First-principles data

Crystal; Symmetry; Case; Functional; Remark; Result; experimental value
AsMn₂SbO₆; R3m, #160; -; PET-OMat-S (machine-learned potential); -; average volume per atom 13.7 Å³ per atom; -
K₄AgAuSbAs; Cm, #8; -; PBEsol+D3; -; calculated band-gap energy 1.01 eV; -
InNbO₂Te₂; P2₁, #4; -1% axial strain in the [001] direction; HSE06@PBE; -; calculated min. direct gap 1.157 eV; -
In₂BP₂As; P3m1, #156; -; LAK; -; D(E) averaged from about 0.2 eV below to about 0.2 eV above EF 0.042 states/eV per atom; -
K₂CdF₂Cl₂; P4/mmm, #123; -; rev-vdW-DF2; -; average volume per atom 25.7 Å³ per atom; -
ZrSi₂O₆; C222, #21; ε_biax = -2.4% in the (001) plane; LDA; -; average volume per atom 16.6 Å³ per atom; -
ordered PbSi₂As₁.₅P₁.₅; -; two-dimensional crystal; PET-OMAD-S+D3(BJ) (machine-learned potential); -; formation energy per atom 0.28 eV atom⁻¹; -
ZrMoS4; P2/m; at 4 GPa; optB88-vdW; -; calculated band-gap energy 0.00 eV; -
ordered Si₀.₅Ge₀.₅; R3m, #160; ε_biax = +2.4% in the (0001) plane; PBEsol; -; lowest zone-center optical phonon frequency (negative if imaginary) 88.14 1/cm; -
ordered PbZr₀.₅Ti₀.₅O₃; R3m, #160; -; r2SCAN; doubtful: it includes the strain energy of another functional's geometry; formation energy per atom -2.66 eV atom⁻¹; -
ordered PbTe₀.₇₅Se₀.₂₅; Pm-3m, #221; +1% axial strain in the [110] direction; PBEsol; -; "crystallographic density Dx 8.341 g/cm³; mean nearest-neighbour (NN) spacing 3.175 angstrom; shortest center-to-vertex distance in the Se coordination polyhedron 3.175 angstrom; longest Se bond length in the first coordination shell 3.181 angstrom; average strain perpendicular to the loading direction -0.340 %"; -
Li₂TiTeO₆; R3, #146; -; PBEsol; -; average volume per atom 9.9 Å³ per atom; -
MnZn; Pm-3m, #221; -; LDA; not the ground state; maximum atom-resolved spin moment 2.765 Bohr magnetons; Mn0.50Zn0.50 (alloy, β1, CsCl type, Pm-3m): ordered moment 3.4 μB (for Mn, canted, total Mn moment, neutron diffraction)
CdHgSeTe; P3m1; +6.75% shear strain between [0001] and [11-20]; PBEsol; -; "E_strain 4.469 meV atom⁻¹; shear stress 0.659 GPa"; -
Nb₃WC₄; Pm-3m, #221; -; PBEsol; -; "unit cell dimension a 4.418 angstrom; crystallographic density Dx 9.831 g/cm³; mean nearest-neighbour (NN) spacing 2.209 angstrom"; -
Sn₂Si₄C₅Ge; Pm, #6; -; PBE; -; average volume per atom 13.9 Å³ per atom; -